{"compound": "ScInN2", "space_group": "R-3m", "method": "PBEsol", "atomic volume [A^3/atom]": 12}